Computed values

At the DD-PBE0 on HSE06 geometries level, Ca on Ga's site next to Fe on Ga's site in wurtzite GaN [P63mc] (charge +1, spin 5/2, about Cs symmetry, nucleus: Fe with 4 N at 1.83 to 1.94 Å, part of the defect and with the most spin) (remark: transition-metal guests' couplings missed their lab check; the ground state is unsure; the orbital term is left out, and may be large) shows an isotropic ⁵⁷Fe hyperfine coupling a of -10.6 MHz and an axial ⁵⁷Fe hyperfine coupling b (A∥ = a + 2b) of -1.29 MHz.